First-principles data

Q: What does r2SCAN on r2SCAN+rVV10 geometries give for a free-standing HfO2 slab (parent phase: tetragonal P42/nmc, orientation: (110), cation layers: 6) (2 adsorbed HF per face per 26 Å² surface unit cell, indices based on a 3.6 × 3.6 × 5.2 Å unit cell) (remark: not checked against measurements; it may have no barrier to the lower form; the bare film was held to its symmetry; only metastable)?
A: The energy change from the bare film (per HF taken up, negative if favorable) is -2.542 eV.

Q: What does HSE06 on r2SCAN+rVV10 geometries give for a free-standing (001) slab of polar orthorhombic (Pca21) ZrO2 with 6 cation layers (bulk P ∥ c, 1×2 cell, 3 × [OH⁻(ads) on the +P face, H⁺(ads) on the −P face] per 53 Å² cell) (remark: not checked against measurements; includes the effect of the field from its faces' net charge; rough, as the bare film leaves this phase)?
A: The energy change from the bare film (per pair of charges put on the faces, taking up H2O, negative if favorable) is -1.578 eV.

Task: estimate the PBEsol on r2SCAN+rVV10 geometries result for a free-standing (111) slab of polar orthorhombic (Pca21) Hf0.5Zr0.5O2 with 5 cation layers (polar c axis, layer-by-layer Hf/Zr ordering, 1 adsorbed H2O per face per 45 Å² surface unit cell) (remark: the same calculation in r2SCAN+rVV10 missed its lab check; includes the effect of the field from its faces' net charge).
Answer: energy change from the bare film (per H2O taken up, negative if favorable) -1.587 eV